Computed values

We ran RPBE on He$_\text{i}$ diffusion in θ-TaN (path: the lowest for long-range travel along one line) (remark: not checked against measurements) and found that its diffusion energy barrier is 1.17 eV, its volume of migration, defined as +∂E$_{m}$/∂p is 0.3 Å^3, its strain derivative of the migration barrier for biaxial strain in the (001) plane (tensile positive) is -59 meV/% and its strain coefficient of the migration energy under uniaxial tension along [100] is -21 meV/%.

When β-Ga$_{2}$O$_{3}$:Te (C2/m) with [Te] = 1.6×10²¹ cm⁻³ (4.17% of the Ga sites) (periodic array of neutral dopants, site beside 6 O, at the undoped r2SCAN lattice, site symmetry m, no spin-orbit coupling) is calculated with LAK on r²SCAN geometries (remark: not checked against measurements; another form is close in energy, and other methods may prefer it), the mean energy of the second-lowest minority-spin Te p level in the conduction band (above the valence band edge) is 6.11 eV, the bottom of the second-lowest minority-spin Te p level in the conduction band (above the valence band edge) is 5.65 eV, the top of the second-lowest minority-spin Te p level in the conduction band (above the valence band edge) is 6.66 eV, the filling of the second-lowest minority-spin Te p level in the conduction band is 0.0 % and the share on Te of the second-lowest minority-spin Te p level in the conduction band is 33 %.

We ran ωB97M-V//ωB97X-D3(BJ) on the gas-phase dissociation ScCp2Br⁻ → ScCpBr⁻ + Cp (remark: not checked against measurements; a ground state's spin is unsure) and found that its D(0 K) is 4.44 eV.

When the ligand transfer F* + In(CH3)3 → CH3* + InF(CH3)2, which hands CH3 to a top Mg atom (originally bonded to 5 F) on MgF2(110) (1.58 nm² cell) is calculated with r²SCAN+rVV10 (remark: this method missed its lab check on barriers; a higher saddle may lie on the way; no saddle was found; the ligand ends on another atom), the E$_{a}$,overall (largest rise from any state to a later one, incl. desorption) is 2.96 eV.

We ran ωB97X-D3(BJ) on the ligand redistribution TaH$_{2}$(CH$_{3}$)Cl$_{2}$(g) + SiH$_{4}$(g) → TaH$_{3}$Cl$_{2}$(g) + SiH$_{3}$CH$_{3}$(g) and found that its ΔS$_{rxn}$ at 298 K and 1 bar is 13.2 J/(mol K) and its ΔZPE of reaction is 3.1 kJ mol⁻¹.

We ran DFT (PBEsol) on the band of the rock of NH2 bonded to Ga (2 modes per cell) at the reacting site before the step N-H* + SiMe3(NMe2) → N-SiMe3* + HNMe2 on (NH$_{2}$ + H)/GaN(10-10) at full coverage (one NH$_{2}$ atop each surface Ga, one H atop each surface N) (1.0 nm² cell) and found that its intensity-weighted centroid of the harmonic frequencies is 841 cm-1.

We ran hybrid DFT (HSE06) on a defect pair of a C-for-N substitution and an O-for-N substitution in w-AlN (charge -1, spin 1/2, about Cs symmetry, nucleus: C with 4 Al at 1.89 to 1.90 Å, part of the defect, 3.57 Å from the atom with the most spin) (remark: this charge is never the stable one; rough, as it's sensitive to the k-mesh) and found that its ¹³C hyperfine tensor eigenvalue with the smallest absolute value is 5.01 MHz, its principal ¹³C hyperfine coupling constant of intermediate magnitude is 5.11 MHz, its A(¹³C) principal value (largest in magnitude) is 6.72 MHz and its core-polarization contribution to the ¹³C isotropic hyperfine coupling constant is -0.09 MHz.

When the reaction Si2H6* → 2 SiH3* on Ni-terminated δ-Ni2Si(100) (axes b < a < c) precovered with 2.9 PF3 per nm² (1.05 nm² cell) is calculated with r²SCAN+rVV10//rev-vdW-DF2 (remark: the same calculation in rev-vdW-DF2 missed its lab check on clean surfaces' barriers; the barrier may be too high, as the path starts above the reactants' lowest state; the saddle has no imaginary mode on a rigid slab; the layer rearranges into a higher form than its reference, and a lower one may exist; the barrier may be too low, as DFT didn't follow the whole path; the clean surface was searched harder than the layer; an earlier saddle may be higher), the TS energy shift, covered minus clean surface, gas-referenced is 0.28 eV.

We ran r²SCAN + harmonic transition-state theory on a Si dangling bond (backed by two Si and one Ge, a centre of the Pb family) near the interface of SiO$_{2}$/Si$_{0.5}$Ge$_{0.5}$(001) strained to Si (0.9 Å into the Si0.5Ge0.5 from interface 1, total charge 0, reaction: Si-H → bare Si + H in a nearby bond) (remark: one path at one site in one model; more than one step, with one saddle converged; the products have a lower arrangement; only H's modes are counted; no tunnelling; the same calculation in HSE06 missed its lab check) and found that its reverse H/D kinetic isotope effect at 125 °C is 1.9 and its reverse H/D kinetic isotope effect at 400 °C is 1.6.

We ran r²SCAN on HSE06 geometries on a defect pair of a Ti-for-Mg substitution and the Mg vacancy in rock-salt MgO (charge -1, spin 1/2, about Cs symmetry, nucleus: O with 5 Mg at 2.10 to 2.13 Å and 1 Ti at 2.17 Å, 2.17 Å from the atom with the most spin) and found that its e²qQ/h for ¹⁷O is -0.72 MHz and its integrated spin magnetization in the atom's Voronoi volume is 0.018 electrons.

When a C atom (bonded to 1 O at 1.47 Å and 3 Si at 1.93 to 1.98 Å; 2.5 Å from the defect's centre; 0.6 Å into the 4H-SiC from the interface at the C face (000-1) of 4H-SiC) at interstitial H (charge +1; 2.3 Å into the 4H-SiC from the interface at the C face (000-1) of 4H-SiC) in a stack of nitrided SiO$_{2}$ layer on the basal faces of 4H-SiC is calculated with HSE06 ΔSCF (remark: atoms' shifts narrowly missed their lab check; one small model of the interface; not converged with the cell's size), the C 1s core-level shift relative to the same atom in the defect-free structure is 0.66 eV.

When a Fe-for-Ti substitution in anatase TiO$_{2}$ (I4$_{1}$/amd, tetragonal) (net spin 4 μB at charge +2 and 3 μB at charge +1) is calculated with HISS (remark: the same atoms are lower as another defect; the spin is unsure; a lower electronic state was found; such values missed their lab check), the spectral width of the emission at T = 0 K (e⁻ capture, initial q = +2) is 0.60 eV.

When the reaction SnH2* → SnH* + H* (decomposition of an adsorbed fragment; the group's H moves to a surface Ge atom that is two bonds from its site) bridging the two atoms of one dimer (Ge and Ge) on clean Ge(001)-(2×1) apart from the reaction site (2.56 nm² cell) is calculated with transition-state theory on rev-vdW-DF2//r²SCAN+rVV10 (remark: r2SCAN+rVV10 missed its lab check on barriers), the common logarithm of the reaction rate constant over the barrier (s⁻¹) at T = 300 °C is 9.9, the common logarithm of the reaction rate constant over the barrier (s⁻¹) at T = 400 °C is 10.2 and the common logarithm of the reaction rate constant over the barrier (s⁻¹) at T = 500 °C is 10.5.

We ran RPBE on rescaled r²SCAN geometries on interstitial C in NiSi2 (Fm-3m) (most stable site, C next to 3 Si and 1 Ni, C taken from diamond) (remark: not checked against measurements) and found that its heat of solution without zero-point correction is 3.18 eV.

When the etch step CF3I(g) → CF3 (on 1 O) + I (on 2 Hf), with the surface's O-Hf and Hf-O formed, and O-Hf and Hf-O parted (CF3I breaking its C-I bond) on m-HfO$_{2}$(001), clean surface (1.06 nm² cell) is calculated with RPBE//r²SCAN+rVV10 (remark: not checked against measurements; the surface is metastable, as it has a lower form), the E$_{a}$ from the adsorbed state is 1.90 eV, the E$_{TS}$ relative to the separated reactants is 2.08 eV, the reverse barrier is 3.51 eV and the overall barrier (largest rise from any state to a later one) is 2.08 eV.

We ran DFT (r2SCAN) on a Si monovacancy near the interface between HfO$_{2}$ and Si(001) (0.3 Å into the Si from interface 2, the lower (001) face of Si against HfO2, at a site bonded to 2 O + 2 Si) (remark: one site in one model; one charge is only metastable; includes a wider rearrangement of the stack; the same calculation in HSE06 missed its lab check) and found that its Fermi energy relative to the Si VBM at which charge states +2 and 0 are equally stable is -0.10 eV and its Fermi energy relative to the Si VBM at which charge states 0 and -1 are equally stable is 0.98 eV.